Task: estimate the PBEsol on r2SCAN geometries result for La on Hf's site (2.8 Å into the monoclinic HfO2(010) from the electrode's outer plane; nearest its centre are La at 0.0 Å, O at 2.3 Å and O at 2.3 Å) in a stack of TiN(001)/m-HfO₂(010)/TiN(001) (+3.7 O/nm²) (remark: atoms' shifts narrowly missed their lab check; one small model of the interface).
Answer: initial-state contribution to the defect-induced Hf 4f binding-energy shift of an atom 3.5 Å from the defect's center -0.19 eV, initial-state contribution to the defect-induced O 1s binding-energy shift of an atom 3.6 Å from the defect's center -0.20 eV, initial-state contribution to the defect-induced Ti 2p binding-energy shift of an atom 3.6 Å from the defect's center -0.06 eV and initial-state contribution to the defect-induced Hf 4f binding-energy shift of an atom 3.6 Å from the defect's center -0.10 eV

Q: What does PBEsol on HSE06 geometries give for a Si dangling bond (backed by two Si and one O) with added OH (charge 0; 0.4 Å into the amorphous HfO2 from the interface; nearest its centre are O at 0.5 Å, H at 1.0 Å and Si at 1.3 Å) in a stack of HfO2 on Si(001) (remark: atoms' shifts narrowly missed their lab check; one small model of the interface)?
A: The initial-state contribution to the defect-induced Hf 4f binding-energy shift of an atom 3.4 Å from the defect's center is -0.07 eV, the defect-induced initial-state O 1s binding-energy shift averaged over 2 atoms 3.5 Å from the defect center is 0.00 eV, the initial-state contribution to the defect-induced Hf 4f binding-energy shift of an atom 3.7 Å from the defect's center is -0.04 eV, the initial-state contribution to the defect-induced O 1s binding-energy shift ΔE_B of an individual atom 3.7 Å from the defect center (algebraically lower of 2 distinct shifts at that distance) is -0.11 eV, the defect-induced chemical shift of the oxygen 1s binding energy (initial state, one atom, higher-valued of 2 environments at 3.7 Å from the defect centre) is 0.00 eV and the initial-state contribution to the defect-induced Si 2p binding-energy shift of an atom 3.7 Å from the defect's center is -0.25 eV.